Simulation summary

| crystal | system | functional | remark | result |
|---|---|---|---|---|
| reaction CH<sub>2</sub>CH* + O* → C<sub>2</sub>H<sub>2</sub>* + OH* on the Ru(10-11) surface | - | harmonic transition-state theory on optB88-vdW//rev-vdW-DF2 | the same calculation in rev-vdW-DF2 missed its lab check on barriers | log₁₀(k<sub>1</sub>/s⁻¹), forward step, per site with θ = 1 for each adsorbed reactant, T = 200 °C 4.0; log₁₀(k<sub>1</sub>/s⁻¹), forward step, per site with θ = 1 for each adsorbed reactant, T = 300 °C 5.6; log₁₀(k<sub>1</sub>/s⁻¹), forward step, per site with θ = 1 for each adsorbed reactant, T = 400 °C 6.7; log₁₀(k_−1/s⁻¹), reverse step, per site with θ = 1 for each reacting adsorbate, T = 300 °C 5.2 |
| elementary step Si<sub>2</sub>H<sub>6</sub>_ad → 2 SiH<sub>3</sub>_ad on Mo(110) with an O precoverage of 10.7 × 10¹⁴ atoms/cm² | surface cell area 1.12 nm² | harmonic transition-state theory on rev-vdW-DF2 | this method missed its lab check on clean surfaces' barriers; the layer rearranges into a higher form than its reference, and a lower one may exist; an adsorbate has partly split; an adsorbed state may be short-lived; it may split as it lands; the layer has a lower arrangement that the search missed | log10 of the forward rate coefficient in s⁻¹ at 200 °C 6.9; log10 of the forward rate coefficient in s⁻¹ at 300 °C 8.0; log10 of the forward rate coefficient in s⁻¹ at 400 °C 8.7 |